Computed values

Task: estimate the r2SCAN result for Au3Y3Sb4 (I-43d) (temperature: 600, carriers: holes, doping: 19).
Answer: μh (AMSET, 600 K, second-best axis) 22 cm2/V·s, ratio of POP to total scattering rate for holes in the pristine crystal at T = 600 K 91 %, intrinsic hole–polar-phonon scattering rate at 600 K 43.3 per ps, hole mobility at p = 10¹⁹ cm⁻³ and 600 K (AMSET) 19 cm2/V·s, AMSET electrical conductivity at 600 K for a hole concentration of 10¹⁹ cm⁻³ 31 S/cm and p-type PF_max (AMSET, best axis, 600 K) 56.8 μW/(cm K²)